First-principles data

Formula; Case; Method; Remark; Integral formation energy per adsorbate at 6.4 nm⁻² coverage, vs. HF(g), SiH4(g) and H2(g) [eV]
SiF on Si-terminated t-WSi2(112); 1.24 nm² cell; RPBE//rev-vdW-DF2; "not checked against measurements; lies above a mixture of thinner and denser layers in rev-vdW-DF2; may be far too high, as forms that rebuild the surface were set aside"; -0.91